First-principles data

Formula  Space group  System  Functional  Result
VSiTe$_{3}$  P-1, No. 2  -  r2SCAN+rVV10  calculated density 5.56 g/cc
Li2TcF6  P-31m  -  HSE06  calculated electronic band gap 4.49 eV
magnesium selenide (MgSe)  I4/m, No. 87  -  r2SCAN+rVV10 shifted to the HSE06 gap  direct optical absorption onset E$_{onset}$ at 1 μm⁻¹ 3.84 eV; calculated energy difference ΔE (absorption onset minus band gap) 0.10 eV; direct optical absorption onset E$_{onset}$ at 10 μm⁻¹ 4.78 eV; absorption coefficient at 589 nm from direct transitions 0.00 per μm; ideal solar cell efficiency for a 0.5 μm thick absorber with direct absorption only 0.2 %
Nb2WFe  P4/mmm  -  r2SCAN  imaginary part of the dielectric constant due to interband transitions at 3 eV 20; imaginary part of the dielectric constant due to interband transitions at 5 eV 16
Ti$_{2}$Ge$_{3}$Si  C222$_{1}$, No. 20  -  r2SCAN  shear modulus μ 98.6 GPa; Young's modulus E 235 GPa; lateral contraction ratio ν 0.19; calculated density 6.16 g/cc; bulk modulus (K) 126 GPa; universal anisotropy index A^U 0.30
Ho2ReC2  Pnma  -  r2SCAN  free-carrier plasma energy without interband screening 2.61 eV; minimum unscreened plasma energy over polarizations 2.27 eV; lowest plasmon energy ħω_pl 17.87 eV; solar absorptance of an opaque sample 54 %; visible light transmission (VLT) through a 10 nm film 32 %; width of the hyperbolic region 0.00 eV
Ca4PtAg3  P4/mmm  -  r2SCAN  imaginary part of the dielectric constant due to interband transitions at 3 eV 4.1; imaginary part of the dielectric constant due to interband transitions at 5 eV 3.5
Ag$_{2}$SnTe$_{3}$  Fdd2, No. 43  -  r2SCAN+rVV10  average net Bader charge per Ag atom 0.13 e; average net Bader charge per Sn atom 0.78 e; average net Bader charge per Te atom -0.35 e
Nb$_{2}$CrFe$_{3}$  R-3m, No. 166  -  r2SCAN  minimum Fe–Fe interatomic distance 2.43 Å; nearest-neighbour bond length d(Cr–Fe) 2.44 Å; nearest-neighbour bond length d(Nb–Fe) 2.84 Å
NpTh2BaN5  Immm  -  r2SCAN  CBM effective mass 0.55 m_0
ZrPd$_{4}$Pt  Cmmm, No. 65  -  r2SCAN  real part of the relative permittivity at 633 nm 7.0; imaginary part of the dielectric function at 633 nm 26
BaAlOsO$_{6}$  P312, No. 149  osmium-189 Mössbauer spectra  r2SCAN  osmium isomer shift δ$_{IS}$ (rel. to Ir-189 source) -1.88 mm/s
Ra$_{2}$AmWO$_{6}$  Fm-3m, No. 225  -  r2SCAN+U  principal component of the electric field gradient at the radium site -0.07 ×10²¹ V/m²; η of the EFG at Ra 0.00; principal component of the electric field gradient at the tungsten site -0.22 ×10²¹ V/m²; η of the EFG at W 0.00; principal component of the electric field gradient at the oxygen site 0.52 ×10²¹ V/m²; η of the EFG at O 0.02
LaNiC  P4$_{2}$/mmc, No. 131  -  r2SCAN  nearest-neighbour bond length d(Ni–C) 1.84 Å; nearest-neighbour bond length d(La–C) 2.66 Å
SnHgK2Te4  I-42m  -  HSE06  calculated electronic band gap 1.10 eV
SrYIn  I4/mmm, No. 139  -  r2SCAN  cell volume per atom 35.9 Å³ per atom